reaction Ru(tmm)(CO)3* → Ru(tmm)(CO)2* + CO* on Al-terminated RuAl(100), tmm: trimethylenemethane by harmonic transition-state theory on rev-vdW-DF2 (remark: this method missed its lab check on barriers; a bond is so stretched that an adsorbate may be little more than its pieces; DFT didn't follow the whole path) => log10 of the reverse rate coefficient in s⁻¹ per surface site at 300 °C, for unit coverages of the reacting species -5.5
aqueous [SnCl2(H2O)2], seesaw, singlet by ωB97M-V/SMD//B3LYP-D4 with no outer waters => IAO partial charge of Sn 0.92 e, ⟨q_IAO⟩ of the Cl ligands -0.57 e, average H2O ligand charge (IAO) 0.11 e, net atomic charge of the most positive H from IAO population analysis 0.426 e
IrF* on N-precovered Ir(211), 3.7 N nm⁻², 1.09 nm² surface supercell by rev-vdW-DF2 (remark: this method missed its lab check on clean surfaces) => formation energy (reference species: Ir(s), HF(g), H2(g)) 0.04 eV, weakening of adsorption relative to the clean surface (positive if weaker) 0.28 eV
dissociative electron attachment to gas-phase MoF4(NH2) yielding MoF3(NH2)⁻ + F by ωB97M-V//ωB97X-D3(BJ) (remark: not checked against measurements) => thermodynamic threshold (T = 0 K) 2.94 eV
elementary step CH2CHCH2* + * → CH2CCH2* + H* on Ru(0001) by rev-vdW-DF2 => length of the breaking C-H bond in the transition state 1.62 angstrom, magnitude of the imaginary frequency at the transition state in the rigid-slab approximation 803 1/cm, net Bader charge of the adsorbate at the transition state -0.43 e, zero-point energy correction to the forward activation energy -0.09 eV
gas-phase ion-pair formation e⁻ + ZnMe(Me-amd) → ZnMe⁺ + Me-amd⁻ + e⁻, Me-amd: N,N'-dimethylacetamidinato by r2SCAN-D4//ωB97X-D3(BJ) (remark: not checked against measurements) => thermodynamic threshold (T = 0 K) 9.34 eV
reaction VOBr(g) + e⁻ → VO⁺(g) + Br(g) + 2e⁻ by PBE0-D3(BJ)//ωB97X-D3(BJ) (remark: not checked against measurements) => thermodynamic threshold (T = 0 K) 11.16 eV
OH-terminated wz-CoO(0001), 5.7 bridge-bonded OH per nm², a model for cobalt's native oxide, tricarbonyl(trimethylenemethane)ruthenium adsorbed, 1.40 nm² supercell, gas pressure 10 Pa by transition-state theory on optB88-vdW//r2SCAN+rVV10 (remark: not checked against measurements; this method nearly closes the oxide's gap) => log10 of the equilibrium fractional coverage of the molecular (non-dissociated) precursor state at 250 °C, ignoring its reactions -7.6